First-principles data

We ran r2SCAN+rVV10 on a surface O atom (bonded to Ge, and to Ti of the adsorbate; level with the adsorbate-free surface's top heavy atom) beside the adsorbed product of the step O-H* + Ti(NMe2)4 → O-Ti(NMe2)3* + HNMe2 on (2×1)-reconstructed Ge(100) surface with one Ge–OH and one Ge–H per dimer, all Ge–OH on the same side of the row (coverage 0.78 per nm²) (remark: the product may have lower forms) and found that its bond distance R(O–Ge) is 1.77 Å and its oxygen–titanium bond distance to the adsorbate is 1.82 Å.